Mg14 Ni1 O16 Zn1 (space group P4/mmm, no. 123) / r²SCAN+U / energy above the convex hull: 7 meV per atom / density: 4.02 g/cc
Mn3FeB4 (space group Pm) / r²SCAN / closest B–B contact distance: 1.79 angstrom / Mn–B nearest-neighbor distance: 2.15 angstrom / Fe–B nearest-neighbor distance: 2.16 angstrom